Simulation summary

## diamond-cubic Ge (space group Fd-3m), B on Ge's site next to N on Ge's site, at the measured lattice, charge 0, C3v symmetry
hybrid DFT (HSE06) results
⟨d(N–Ge)⟩ (defect N, 3 neighbors, 64-site cell, 1 k-point): 1.953 Å
⟨d(B–Ge)⟩ (defect B, 3 neighbors, 64-site cell, 1 k-point): 2.081 Å

## rutile GeO2, N_O-V_O associate, charge state -1, C1 symmetry
PBEsol at r2SCAN's lattice results
average distance between the defect N atom and 3 neighboring Ge atoms: 1.830 Å